## GaAl₂B₂P₄N (Imm2)
TM results
computed band gap: 0.48 eV

## HfPtNiZn (F4̄3m)
r2SCAN+rVV10 results
formation enthalpy: -0.70 eV atom⁻¹

## HfTaSi (P4/mbm)
r2SCAN+SOC results
DOS within ~0.4 eV of EF: 0.479 states/eV per atom

## ZnHfN₂ (P3m1), (112̄0) slab, 8.1 Å thin film
HSE12 results
computed lowest direct band-gap energy E_dir: 3.365 eV

## marcasite-type RuN₂, Zn_Ru, site fraction 1/8
GGA-PBEsol results
DOS within ~0.4 eV of EF: 0.399 states/eV per atom

## In₂GaAsSb₂ (I4̄m2), (100) slab, 8.8 Å thin film
r2SCAN+D3(BJ) results
remark: doubtful: it includes the strain energy of another functional's geometry
surface formation energy: 0.61 J/m²

## Mg₃CdZn₂S₆ (Cm), Al_Mg (site 1 of 3), site fraction 1/9
GGA-PBEsol results
substitutional energy: 2.03 eV

## Cu₃AgSb₄S₈ (Pm)
HSE06 results
formation enthalpy: -0.28 eV atom⁻¹